First-principles data

TeZn (R-3m), freestanding sheet, 1 layer by rVV10 → electron affinity (EA) 4.49 eV [measured: TeZn (F-43m): electron affinity 3.5 eV (approximate value)]
CuScSrTe3(010) surface (P2_1/m), 8.4 Å film by optB88-vdW → electron affinity (EA) 3.46 eV
KGaPo2 (I4/mcm), (101) surface, 8.2 Å film by HSE → electron affinity (EA) 3.20 eV
I6Na2Pt (R-3), freestanding sheet, 2 layers by HLE17 → electron affinity (EA) 6.41 eV
Sr2Zn3O5 (Immm), (010) surface, 8.4 Å film by DFT-LDA → electron affinity (EA) 2.74 eV
ordered WSe0.5Te1.5 (Pmc2_1), freestanding sheet, 2 layers by rVV10 (remark: doubtful) → electron affinity (EA) 3.69 eV
ordered PbSe0.5Te0.5(100) surface (Pmn2_1), 11.1 Å film by HSEsol → electron affinity (EA) 4.01 eV
InRhO3 (Pnma), (001) surface, 7.9 Å film by HSE → electron affinity (EA) 4.06 eV